Calculations on Ge on Ti's site in cubic SrTiO3 in Pm-3m with HSE06 yield a distance from the Ge atom to its nearest neighbour, O (charge 0) of 1.92 Å and a displacement of the Ge atom from the lattice site (charge 0) of 0.00 Å.